Computed values

r²SCAN gives stage-1 RbC8 (-2.25% strain applied along the [010] axis) a total energy per atom referenced to zero strain of 13.04 meV per atom and an applied uniaxial stress (σ > 0 for tension) of -14.16 GPa.